Computed values

SiO2(101)-supported Nb_5 (α-cristobalite phase, 2.4 –OSiMe3 and 2.4 –OH per nm² of surface), unreacted with the surface / r²SCAN+rVV10 (remark: this method missed its lab check; may include a change of the surface itself; an atom lies within the surface; the two forms lie at unlike depths, so it's no preference of shape; rests on an intact structure that is metastable against reacting with the surface; the program warned about an electronic state; the flat form isn't level) / heaped or upright minus flat-lying energy difference: -1.97 eV
a 3-atom Co cluster on β-Si3N4(10-10) with 4.5 NH2 and 4.5 NH per nm², unreacted with the surface / rev-vdW-DF2 (remark: the same calculation in r2SCAN+rVV10 missed its lab check; may include a change of the surface itself; an atom lies within the surface; the flat form isn't level) / heaped or upright minus flat-lying energy difference: 0.10 eV
cluster of 6 Mn atoms on the bare RuAl(110) surface, unreacted with the surface / DFT-PBEsol (remark: the same calculation in r2SCAN+rVV10 missed its lab check) / heaped or upright minus flat-lying energy difference: 1.17 eV
a 6-atom Mn cluster on hydroxylated monoclinic HfO2(-111), with 2.3 terminal OH and 2.3 bridging OH per nm², unreacted with the surface / HSE06+D3(BJ)//r²SCAN+rVV10 (remark: the same calculation in r2SCAN+rVV10 missed its lab check; rests on an intact structure that is metastable against reacting with the surface; the flat form isn't level) / heaped or upright minus flat-lying energy difference: -0.30 eV
a 2-atom Sn cluster on bare GaAs(110), unreacted with the surface / HSE06+D3(BJ)//r²SCAN+rVV10 (remark: the same calculation in r2SCAN+rVV10 missed its lab check) / heaped or upright minus flat-lying energy difference: 1.55 eV
a 6-atom Bi cluster on monolayer 1T-PtSe2, unreacted with the surface / DFT-PBEsol (remark: the same calculation in r2SCAN+rVV10 missed its lab check) / heaped or upright minus flat-lying energy difference: -2.04 eV
Zn3 on θ-TaN(0001) terminated by a full NH layer in place of the next N, unreacted with the surface / DFT-PBEsol (remark: the same calculation in r2SCAN+rVV10 missed its lab check; an idealized termination) / heaped or upright minus flat-lying energy difference: 0.20 eV
cluster of 4 Fe atoms on the bare NiAl(110) surface, unreacted with the surface / r²SCAN+rVV10 (remark: this method missed its lab check) / heaped or upright minus flat-lying energy difference: 0.53 eV
a 6-atom Nb cluster on bare Si(100), with buckled dimers (p(2×2)), unreacted with the surface / rev-vdW-DF2 (remark: the same calculation in r2SCAN+rVV10 missed its lab check; an atom lies within the surface; rests on an intact structure that is metastable against reacting with the surface; the flat form isn't level) / heaped or upright minus flat-lying energy difference: 0.24 eV
cluster of 4 indium atoms on the otherwise adsorbate-free (110) face of rutile TiO2, unreacted with the surface / DFT-PBEsol (remark: the same calculation in r2SCAN+rVV10 missed its lab check; a larger cell may hold a lower, longer shape; depends on the slab's thickness) / heaped or upright minus flat-lying energy difference: 0.32 eV
Re_6 cluster on 1L-MoS2, unreacted with the surface / rev-vdW-DF2 (remark: the same calculation in r2SCAN+rVV10 missed its lab check) / heaped or upright minus flat-lying energy difference: -2.56 eV
a 6-atom Sb cluster on bare TiC(100), unreacted with the surface / RPBE (remark: the same calculation in r2SCAN+rVV10 missed its lab check; a larger cell may hold a lower, longer shape) / heaped or upright minus flat-lying energy difference: 0.80 eV
6-atom Zn nanocluster on the clean (10-10) face of wurtzite-type ZnO, unreacted with the surface / r²SCAN+rVV10 (remark: this method missed its lab check; a larger cell may hold a lower, longer shape) / heaped or upright minus flat-lying energy difference: 0.00 eV
Nb_2 cluster on 1L-MoTe2, unreacted with the surface / HSE06+D3(BJ)//r²SCAN+rVV10 (remark: the same calculation in r2SCAN+rVV10 missed its lab check; rests on an intact structure that is metastable against reacting with the surface; the program warned about an electronic state; the heaped form may be barely stable, or a saddle; the flat form isn't level) / heaped or upright minus flat-lying energy difference: 0.89 eV
a 4-atom In cluster on TiN(111), with a full layer of NH in the places of the next N, unreacted with the surface / DFT-PBEsol (remark: the same calculation in r2SCAN+rVV10 missed its lab check; an idealized termination) / heaped or upright minus flat-lying energy difference: -0.22 eV
Re_4 cluster on 1L-MoSe2, unreacted with the surface / r²SCAN+rVV10 (remark: this method missed its lab check; rests on an intact structure that is metastable against reacting with the surface) / heaped or upright minus flat-lying energy difference: -0.69 eV